DFT results

We ran r2SCAN+rVV10 on a free-standing (111) slab of polar orthorhombic (Pca21) HfO₂ with 4 cation layers (polar axis [001], coverage of 4 H₂O per 45 Å² on each face, with 1 H⁺ per 45 Å² shifted from the positive face to the negative face) (remark: not checked against measurements) and found that its average bond length of OH coordinated to 2 cations on the negatively polarized surface is 2.19 Å, its mean net charge from Bader analysis of OH with 2 cation neighbours on the polarisation's negative face is -0.70 e, its mean Bader charge of H2O bound to no cations (at the polarization's negative face) is -0.02 e, its average cation–H₂O bond length for 1-fold coordinated H₂O on the negative polar surface is 2.32 Å and its average Bader charge of H₂O coordinated to 1 cation on the negatively polarized surface is 0.01 e.
We ran r2SCAN+rVV10 on a free-standing (010) film of 6 cation layers cut from monoclinic (P21/c) Hf0.5Zr0.5O2 (Hf and Zr in alternate planes, with 1 HCl taken up on each face per 27 Å² cell) (remark: not checked against measurements; sensitive to the arrangement of H) and found that its average bond length of OH bonded to 2 cations on the surface with the lower vacuum level is 2.13 Å and its average Bader charge q(OH) at sites with 2 nearest-neighbour cations on the face of lower vacuum level is -0.67 e.